Compound & Theory & Hirshfeld partial charge on the Sc atom of the first product [e] & Length of the newly formed O–H bond in the second product [Å] & Mayer bond order of the new O-H bond in the second product & Hirshfeld atomic charge of O in the second reaction product [e] \\
\hline
Sc(N(CH$_3$)$_2$)3 + OH → Sc(CH$_3$NCH$_2$)(N(CH$_3$)$_2$)2 + H$_2$O (gas-phase abstraction) & ωB97X-D3(BJ) & 0.60 & 0.96 & 1.00 & -0.33 \\